Computed values

Within PBEsol+DMFT, HfCoNiSi2 in I-4m2 is found to have a largest lasting moment of a d shell in the paramagnet of 0.347 μB, a largest instantaneous moment of a d shell of 1.367 μB and a mass enhancement of the quasiparticles of 1.427.
Within PBEsol+DMFT, Ge3 Si1 Ti2 in P3m1 is found to have a largest lasting moment of a d shell in the paramagnet of 0.068 μB and a largest instantaneous moment of a d shell of 1.577 μB.
Ag2 Be1 S4 Ti1 in I4̄2m was studied in PBEsol+DMFT, where its largest lasting moment of a d shell in the paramagnet equals 0.030 μB and its largest instantaneous moment of a d shell equals 1.468 μB.
Within PBEsol+DMFT, Na2FeO2 in P-3m1 (remark: not the ground state) is found to have a largest lasting moment of a d shell in the paramagnet of 4.794 μB and a largest instantaneous moment of a d shell of 4.813 μB.
Sr2MnSeO6 in I4/m was studied in PBEsol+DMFT (remark: not the ground state), where its largest lasting moment of a d shell in the paramagnet equals 3.172 μB and its largest instantaneous moment of a d shell equals 3.371 μB.
Within PBEsol+DMFT, C54 TiSi₂ (+1.2% uniaxial strain along [001]) is found to have a largest lasting moment of a d shell in the paramagnet of 0.056 μB, a largest instantaneous moment of a d shell of 1.639 μB and a mass enhancement of the quasiparticles of 1.097.
Ag2 Ni3 Y1 in P6/mmm was studied in PBEsol+DMFT, where its largest lasting moment of a d shell in the paramagnet equals 0.173 μB, its largest instantaneous moment of a d shell equals 1.002 μB and its mass enhancement of the quasiparticles equals 1.739.
Within PBEsol+DMFT, NiPt in R-3m (+2.25% biaxial strain in the (10-10) plane) is found to have a largest lasting moment of a d shell in the paramagnet of 0.575 μB, a largest instantaneous moment of a d shell of 1.064 μB and a mass enhancement of the quasiparticles of 2.497.
Within PBEsol+DMFT, Cr1 Ru1 Ta2 in Fm3̄m is found to have a largest lasting moment of a d shell in the paramagnet of 0.069 μB, a largest instantaneous moment of a d shell of 1.793 μB and a mass enhancement of the quasiparticles of 1.106.
Within PBEsol+DMFT, As1 N1 Nb3 in Pm3̄m is found to have a largest lasting moment of a d shell in the paramagnet of 0.052 μB, a largest instantaneous moment of a d shell of 1.672 μB and a mass enhancement of the quasiparticles of 1.101.
Within PBEsol+DMFT, In1 Ir2 Ti1 in P4/mmm is found to have a largest lasting moment of a d shell in the paramagnet of 0.132 μB, a largest instantaneous moment of a d shell of 1.534 μB and a mass enhancement of the quasiparticles of 1.083.
Within PBEsol+DMFT, BaSrCuO2Se in I4/mmm is found to have a largest lasting moment of a d shell in the paramagnet of 0.016 μB, a largest instantaneous moment of a d shell of 0.337 μB and a mass enhancement of the quasiparticles of 1.001.
Within PBEsol+DMFT, spinel MgV2O4 in Fd-3m (remark: not the ground state) is found to have a largest lasting moment of a d shell in the paramagnet of 1.914 μB and a largest instantaneous moment of a d shell of 2.134 μB.
Within PBEsol+DMFT, BaCuO2 in Cmmm is found to have a largest lasting moment of a d shell in the paramagnet of 0.099 μB, a largest instantaneous moment of a d shell of 0.673 μB and a mass enhancement of the quasiparticles of 1.226.
Ge1 Ni1 Ta1 in P6̄2m was studied in PBEsol+DMFT, where its largest lasting moment of a d shell in the paramagnet equals 0.059 μB, its largest instantaneous moment of a d shell equals 1.010 μB and its mass enhancement of the quasiparticles equals 1.109.
Within PBEsol+DMFT, Hf1 Si4 Ti2 W1 in Pmm2 is found to have a largest lasting moment of a d shell in the paramagnet of 0.168 μB, a largest instantaneous moment of a d shell of 1.653 μB and a mass enhancement of the quasiparticles of 1.109.